DFT results

NdGa3 (P63/mmc), (30-31) surface; r2SCAN meta-GGA; work function Φ 3.65 eV
AlB2-type ZrB2 (P6/mmm, No. 191), (10-12) surface; DFT-LDA; work function Φ 4.13 eV [measured: ZrB2 (P6/mmm): work function = 3.67 eV (extrapolated to 0 K; increases linearly with temperature, thermionic emission)]
HfNbGe (Pnma), (103) surface; r2SCAN meta-GGA; work function Φ 4.07 eV
NaCd (Fd-3m, No. 227), (331) surface; r2SCAN meta-GGA; work function Φ 2.83 eV
Ca8La (I4/mmm), (110) surface; r2SCAN meta-GGA; work function Φ 2.76 eV
Dy2Co2In (Cmmm, No. 65), (010) surface; r2SCAN meta-GGA; work function Φ 3.88 eV
HfZrIr (Fmmm, No. 69), (301) surface; r2SCAN meta-GGA; work function Φ 3.92 eV
NbCoB2 (Pnma, No. 62), (210) surface; r2SCAN meta-GGA; work function Φ 4.59 eV
PbSn2As2 (R-3m), (01-18) surface; r2SCAN+rVV10; work function Φ 4.01 eV
RbMo3Te3 (P63/m, No. 176), (21-30) surface; r2SCAN+rVV10; work function Φ 3.59 eV
Pd2MnIn (Fm-3m), (211) surface; r2SCAN meta-GGA; work function Φ 4.26 eV
Pd6SnSb (P4/mmm, No. 123), (211) surface; r2SCAN meta-GGA; work function Φ 4.54 eV
TaFeSi2 (Immm, No. 71), (110) surface; r2SCAN meta-GGA; work function Φ 4.59 eV
YGa3 (P63/mmc, No. 194), (20-21) surface; r2SCAN+rVV10; work function Φ 4.12 eV
Ho2MgGe2 (P4/mbm, No. 127), (221) surface; r2SCAN meta-GGA; work function Φ 3.69 eV
ThAuAl2 (Cmcm, No. 63), (150) surface; r2SCAN meta-GGA; work function Φ 4.02 eV
Nb3Cu2 (I4/mmm, No. 139), (110) surface; r2SCAN meta-GGA; work function Φ 4.56 eV
ordered DySe0.5S0.5 (R-3m, No. 166), (10-14) surface; r2SCAN meta-GGA; work function Φ 2.39 eV
Zr4Cu2In5 (P2/m), (10-3) surface; r2SCAN meta-GGA; work function Φ 3.99 eV
PtCuIn4 (P4/mmm, No. 123), (001) surface; r2SCAN meta-GGA; work function Φ 4.17 eV
Nd3Cu4Ge4 (Immm, No. 71), (121) surface; DFT (PBEsol); work function Φ 3.81 eV
CeRu3B2 (P6/mmm, No. 191), (30-31) surface; r2SCAN meta-GGA; work function Φ 3.82 eV
ScTi2N2 (Immm, No. 71), (001) surface; r2SCAN meta-GGA; work function Φ 2.52 eV
Fe5Ni (Cmmm, No. 65), (151) surface; r2SCAN+rVV10; work function Φ 4.47 eV
SrAg2Bi2 (P4/nmm), (111) surface; r2SCAN+rVV10; work function Φ 4.06 eV
LiSn3Se4 (I4/mmm), (105) surface; RPBE; work function Φ 4.59 eV
Au, (331) surface; r2SCAN meta-GGA; work function Φ 4.98 eV [measured: Au (Fm-3m): work function = 5.1 eV (approximate value)]
Fe3Co4Ge (P4/mmm, No. 123), (112) surface; r2SCAN meta-GGA; work function Φ 4.80 eV
LiY3Zn2 (P-3m1, No. 164), (10-11) surface; r2SCAN meta-GGA; work function Φ 2.79 eV
MnGa26N27 (Fm-3m, No. 225), (100) surface; r2SCAN meta-GGA; work function Φ 3.48 eV
CrCoPt2 (P4/mmm), (111) surface; r2SCAN meta-GGA; work function Φ 4.92 eV
CuHf6N4 (P-3m1, No. 164), (01-13) surface; r2SCAN meta-GGA; work function Φ 3.24 eV